DFT results

Within HSE06, KCrGeSe3 (P21/m) is found to have a calculated min. direct gap of 1.35 eV.
Within HSE06, K2Y2UTe6 (#12) is found to have a calculated min. direct gap of 1.77 eV.
CeYbSe3 (#63) was studied in HSE06, where its calculated min. direct gap equals 1.06 eV.
Within HSE06, CsFeCr2O8 (#147) is found to have a calculated min. direct gap of 3.30 eV.
RbTaSBr4 (#5) was studied in HSE06, where its calculated min. direct gap equals 3.10 eV, its calculated fundamental gap including spin–orbit effects equals 2.87 eV and its calculated lowest direct energy gap with spin–orbit effects equals 3.05 eV.
TlPuSn2Br8 (#10) was studied in HSE06, where its calculated min. direct gap equals 2.59 eV.
Within HSE06, NaMoO3(IO3) (P21) is found to have a calculated min. direct gap of 3.78 eV, a calculated fundamental gap including spin–orbit effects of 3.60 eV and a calculated lowest direct energy gap with spin–orbit effects of 3.73 eV.
Within HSE06, Cs2UBr6Cl (#148) is found to have a calculated min. direct gap of 1.78 eV.